N2H4* → 2 NH2* on Cp-precovered Mo(110) (1.7 Cp/nm²), in-plane cell area 1.75 nm²
functional: harmonic transition-state theory on rev-vdW-DF2
remark: this method missed its lab check on clean surfaces' barriers
base-10 logarithm of the forward reaction rate constant in s⁻¹ at 200 °C: 11.7
base-10 logarithm of the forward reaction rate constant in s⁻¹ at 300 °C: 12.0
base-10 logarithm of the forward reaction rate constant in s⁻¹ at 400 °C: 12.3
log₁₀(k_−1/s⁻¹), reverse step, per site with θ = 1 for each reacting adsorbate, T = 300 °C: -13.2

surface reaction cyclo[C(C)CCC(C)CHCH](a) → CCCHCHC(C)CC(a) on the Ru(10-15) facet
functional: harmonic transition-state theory on RPBE//rev-vdW-DF2
base-10 logarithm of the forward reaction rate constant in s⁻¹ at 200 °C: 2.7
base-10 logarithm of the forward reaction rate constant in s⁻¹ at 300 °C: 4.7
base-10 logarithm of the forward reaction rate constant in s⁻¹ at 400 °C: 6.0
log10 of the reverse rate constant in s⁻¹ at 300 °C: -1.3

reaction Ni(iPr-amd)2* → Ni(iPr-amd)* + iPr-amd* on Ni/Si-terminated NiSi(111), iPr-amd: N,N'-diisopropylacetamidinate
functional: harmonic transition-state theory on optB88-vdW//rev-vdW-DF2
remark: the same calculation in rev-vdW-DF2 missed its lab check on barriers; the barrier may be far too high, as the path may not begin at the reactant's lowest pose
base-10 logarithm of the forward reaction rate constant in s⁻¹ at 200 °C: 2.5
base-10 logarithm of the forward reaction rate constant in s⁻¹ at 300 °C: 4.1
base-10 logarithm of the forward reaction rate constant in s⁻¹ at 400 °C: 5.3
log₁₀(k_−1/s⁻¹), reverse step, per site with θ = 1 for each reacting adsorbate, T = 300 °C: -18.0
log10 of the reaction probability per gas-surface collision at 300 °C: 0.0

step in which adsorbed AlH(CH3)2 and adsorbed TiI4 react to give adsorbed AlH(CH3)2I and adsorbed TiI3 on Al-terminated Al3Ti(110)
functional: harmonic transition-state theory on r2SCAN+rVV10//rev-vdW-DF2
remark: the same calculation in rev-vdW-DF2 missed its lab check on barriers; may include the slab's own magnetism
log₁₀(k1/s⁻¹), forward step, per site with θ = 1 for each adsorbed reactant, T = 200 °C: 11.3
log₁₀(k1/s⁻¹), forward step, per site with θ = 1 for each adsorbed reactant, T = 300 °C: 11.6
log₁₀(k1/s⁻¹), forward step, per site with θ = 1 for each adsorbed reactant, T = 400 °C: 11.8

the reaction B2* → 2 B* on Ir(211)
functional: harmonic transition-state theory on RPBE//rev-vdW-DF2
remark: the saddle has no imaginary mode on a rigid slab; the barrier may be too low, as DFT didn't follow the whole path
base-10 logarithm of the forward reaction rate constant in s⁻¹ at 200 °C: 10.6
base-10 logarithm of the forward reaction rate constant in s⁻¹ at 300 °C: 10.9
base-10 logarithm of the forward reaction rate constant in s⁻¹ at 400 °C: 11.2
log₁₀(k_−1/s⁻¹), reverse step, per site with θ = 1 for each reacting adsorbate, T = 300 °C: 0.7

reaction cyclo[C(CH2CH3)(Si)CHCHCHCH]* → (EtCp)* + Si* on Ru/Si-terminated CsCl-type RuSi(110)
functional: harmonic transition-state theory on r2SCAN+rVV10//rev-vdW-DF2
remark: the same calculation in rev-vdW-DF2 missed its lab check on barriers
base-10 logarithm of the forward reaction rate constant in s⁻¹ at 200 °C: 6.6
base-10 logarithm of the forward reaction rate constant in s⁻¹ at 300 °C: 7.9
base-10 logarithm of the forward reaction rate constant in s⁻¹ at 400 °C: 8.8
log₁₀(k_−1/s⁻¹), reverse step, per site with θ = 1 for each reacting adsorbate, T = 300 °C: 8.9

Co(CH2CHCH2)(CO)(a) → Co(CO)(a) + CH2CHCH2(a), CoSi(100), Co/Si termination
functional: harmonic transition-state theory on optB88-vdW//rev-vdW-DF2
remark: the same calculation in rev-vdW-DF2 missed its lab check on barriers; the saddle has no imaginary mode on a rigid slab
base-10 logarithm of the forward reaction rate constant in s⁻¹ at 200 °C: 3.7
base-10 logarithm of the forward reaction rate constant in s⁻¹ at 300 °C: 5.4
base-10 logarithm of the forward reaction rate constant in s⁻¹ at 400 °C: 6.7
log₁₀(k_−1/s⁻¹), reverse step, per site with θ = 1 for each reacting adsorbate, T = 300 °C: 7.8

step in which adsorbed RhCl(PF3)2 and adsorbed H react to give adsorbed Rh(PF3)2 and adsorbed HCl on Rh(111)
functional: harmonic transition-state theory on r2SCAN+rVV10//rev-vdW-DF2
remark: the same calculation in rev-vdW-DF2 missed its lab check on barriers; probably too high; only an estimate, as no saddle converged; the slab's lower magnetic state isn't used
log₁₀(k1/s⁻¹), forward step, per site with θ = 1 for each adsorbed reactant, T = 200 °C: -3.7
log₁₀(k1/s⁻¹), forward step, per site with θ = 1 for each adsorbed reactant, T = 300 °C: -0.3
log₁₀(k1/s⁻¹), forward step, per site with θ = 1 for each adsorbed reactant, T = 400 °C: 2.2
log₁₀(k_−1/s⁻¹), reverse step, per site with θ = 1 for each reacting adsorbate, T = 300 °C: 12.9

elementary step SiClN(CH3)2* → N(CH3)2* + SiCl* over the Si termination of hexagonal MoSi2(10-11)
functional: harmonic transition-state theory on rev-vdW-DF2
remark: this method missed its lab check on barriers; the surface itself rearranges
base-10 logarithm of the forward reaction rate constant in s⁻¹ at 200 °C: 8.4
base-10 logarithm of the forward reaction rate constant in s⁻¹ at 300 °C: 9.2
base-10 logarithm of the forward reaction rate constant in s⁻¹ at 400 °C: 9.8
log₁₀(k_−1/s⁻¹), reverse step, per site with θ = 1 for each reacting adsorbate, T = 300 °C: 8.3

reaction AlCpCl* → AlCl* + (Cp)* on Al-terminated γ-TiAl(110)
functional: harmonic transition-state theory on r2SCAN+rVV10//rev-vdW-DF2
remark: the same calculation in rev-vdW-DF2 missed its lab check on barriers; the saddle has no imaginary mode on a rigid slab; the slab's lower magnetic state isn't used
base-10 logarithm of the forward reaction rate constant in s⁻¹ at 200 °C: 8.1
base-10 logarithm of the forward reaction rate constant in s⁻¹ at 300 °C: 8.9
base-10 logarithm of the forward reaction rate constant in s⁻¹ at 400 °C: 9.5
log₁₀(k_−1/s⁻¹), reverse step, per site with θ = 1 for each reacting adsorbate, T = 300 °C: 10.6

H atom transfer from adsorbed CH2OH to the Si-terminated Mo5Si3(110) surface, leaving HCHO*
functional: harmonic transition-state theory on r2SCAN+rVV10//rev-vdW-DF2
remark: the same calculation in rev-vdW-DF2 missed its lab check on barriers
base-10 logarithm of the forward reaction rate constant in s⁻¹ at 200 °C: 5.9
base-10 logarithm of the forward reaction rate constant in s⁻¹ at 300 °C: 7.1
base-10 logarithm of the forward reaction rate constant in s⁻¹ at 400 °C: 8.0
log₁₀(k_−1/s⁻¹), reverse step, per site with θ = 1 for each reacting adsorbate, T = 300 °C: -2.4

Al(CH3CH(CH2)CH3)* + H* → Al* + CH3CH(CH3)CH3* on Al/Rh-terminated RhAl(110)
functional: harmonic transition-state theory on rev-vdW-DF2
remark: this method missed its lab check on barriers
log₁₀(k1/s⁻¹), forward step, per site with θ = 1 for each adsorbed reactant, T = 200 °C: -5.2
log₁₀(k1/s⁻¹), forward step, per site with θ = 1 for each adsorbed reactant, T = 300 °C: -2.0
log₁₀(k1/s⁻¹), forward step, per site with θ = 1 for each adsorbed reactant, T = 400 °C: 0.2
log₁₀(k_−1/s⁻¹), reverse step, per site with θ = 1 for each reacting adsorbate, T = 300 °C: 2.4

the reaction cyclo[CH(SiH3)CHCHCHCH]* → (Cp)* + SiH3* on Si-terminated CoSi2(111)
functional: harmonic transition-state theory on r2SCAN+rVV10//rev-vdW-DF2
remark: the same calculation in rev-vdW-DF2 missed its lab check on barriers
base-10 logarithm of the forward reaction rate constant in s⁻¹ at 200 °C: 1.1
base-10 logarithm of the forward reaction rate constant in s⁻¹ at 300 °C: 3.3
base-10 logarithm of the forward reaction rate constant in s⁻¹ at 400 °C: 4.8
log₁₀(k_−1/s⁻¹), reverse step, per site with θ = 1 for each reacting adsorbate, T = 300 °C: -5.4
log10 of the reaction probability per gas-surface collision at 300 °C: -6.9

Br atom transfer from adsorbed SiBr3CH3 to the Si-terminated Mo3Si(110) surface, leaving SiBr2CH3*
functional: harmonic transition-state theory on RPBE//rev-vdW-DF2
remark: an adsorbed state has a lower form, perhaps behind a barrier; DFT didn't follow the whole path; the reactant is unbound in this method, so this means little
base-10 logarithm of the forward reaction rate constant in s⁻¹ at 200 °C: 8.3
base-10 logarithm of the forward reaction rate constant in s⁻¹ at 300 °C: 9.0
base-10 logarithm of the forward reaction rate constant in s⁻¹ at 400 °C: 9.5

reaction Ti(CH3CH(CH3)O)3(NH2)* → Ti(CH3CH(CH3)O)3* + NH2* on N/Ti-terminated TiN(100)
functional: harmonic transition-state theory on r2SCAN+rVV10//rev-vdW-DF2
remark: the same calculation in rev-vdW-DF2 missed its lab check on barriers
base-10 logarithm of the forward reaction rate constant in s⁻¹ at 200 °C: -4.9
base-10 logarithm of the forward reaction rate constant in s⁻¹ at 300 °C: -1.5
base-10 logarithm of the forward reaction rate constant in s⁻¹ at 400 °C: 0.8
log₁₀(k_−1/s⁻¹), reverse step, per site with θ = 1 for each reacting adsorbate, T = 300 °C: 11.2

the reaction H2O* → OH* + H* on Mo/N-terminated β-Mo2N(001)
functional: harmonic transition-state theory on r2SCAN+rVV10//rev-vdW-DF2
remark: the same calculation in rev-vdW-DF2 missed its lab check on barriers
base-10 logarithm of the forward reaction rate constant in s⁻¹ at 200 °C: 8.3
base-10 logarithm of the forward reaction rate constant in s⁻¹ at 300 °C: 9.1
base-10 logarithm of the forward reaction rate constant in s⁻¹ at 400 °C: 9.6
log₁₀(k_−1/s⁻¹), reverse step, per site with θ = 1 for each reacting adsorbate, T = 300 °C: 2.7
log10 of the reaction probability per gas-surface collision at 300 °C: 0.0